{"formula": "Pd(111) with 3.8 Br per nm² on its terrace", "case": "etch step *PdBr + *Br → PdBr2(g) (the Pd is an adatom, and takes Br from the terrace), 1.05 nm² cell", "xc": "r²SCAN+rVV10", "remark": "r2SCAN+rVV10's magnetism here may be an artefact; the saddle may be that of another motion", "TS Bader partial charge on the reacting Br atom [e]": -0.31}